At the RPBE+D3 level, a nanosheet of ordered Sn0.5Ge0.5SSe (remark: doubtful: the cell and its end members may not have kept one structure) shows an alloy formation energy referenced to the corresponding SnSSe and GeSSe sheets of 18.46 meV atom⁻¹.